Simulation summary

1. triclinic C$_{9}$H$_{5}$N in P$\bar{1}$, +3% biaxial strain in the (010) plane, other dimensions held: HSE06+D3(BJ) theoretical electronic band gap 3.9 eV
2. CdHg2ZnS4 in P1: r²SCAN theoretical electronic band gap 0.7 eV
3. tetragonal Ru$_{2}$Ir$_{9}$Co in P4/mmm, +1% biaxial strain in the (100) plane: optPBE-vdW theoretical electronic band gap 0.0 eV
4. triclinic C$_{4}$H$_{8}$N$_{2}$O$_{2}$Se in P$\bar{1}$, +1.5% uniaxial strain along [010]: DSH theoretical electronic band gap 5.0 eV
5. Ag2CaSiSSe3 in Cm: HSE theoretical electronic band gap 2.3 eV
6. kyanite (Al$_{2}$SiO$_{5}$) in P$\bar{1}$, +1% biaxial strain in the (001) plane: DD-r²SCANH (remark: doubtful: a label or description may not fit the structure that was computed) theoretical electronic band gap 9.6 eV [lab value: unstrained Al2SiO5 (kyanite, P-1): band gap = 9.4 eV (300 K, normal-incidence specular reflectance)]
7. trigonal LaScWO$_{6}$ in P312, on the lattice of LaAlWO6: evGW@r²SCAN theoretical electronic band gap 5.9 eV
8. tetragonal HfPd$_{9}$Ga$_{2}$ in P4/mmm: HISS theoretical electronic band gap 0.0 eV
9. Hf3SnS5Se3 in P3m1: HSE06+D3(BJ) theoretical electronic band gap 1.2 eV
10. L12 CoPt$_{3}$, +1% biaxial strain in the (110) plane: PBEsol+SOC theoretical electronic band gap 0.0 eV
11. hexagonal BaLiBi in P6$_{3}$/mmc, +1.8% shear strain between [0001] and [1-100]: rMGGAC theoretical electronic band gap 1.1 eV
12. orthorhombic Fe$_{5}$In in Cmmm: BEEF-vdW theoretical electronic band gap 0.0 eV
13. rhombohedral ZnGa$_{2}$SnO$_{6}$ in R3: HSE theoretical electronic band gap 3.7 eV
14. cubic SnS in Pm$\bar{3}$m: HSE theoretical electronic band gap 0.0 eV [lab value: SnS (orthorhombic, Pnma): band gap = 1.08 eV]
15. BaSr2CaS4 in Cmmm, -3% biaxial strain in the (001) plane, other dimensions held: PBE0 theoretical electronic band gap 3.8 eV
16. tetragonal TiFe$_{2}$In in P4/mmm, spins up-down-up-down: GGA-PBEsol theoretical electronic band gap 0.0 eV